We ran DFT-PBEsol on CrN3VW in P3m1, #156 and found that its average DOS within approximately ±0.2 eV of the Fermi level is 0.603 states/eV per atom.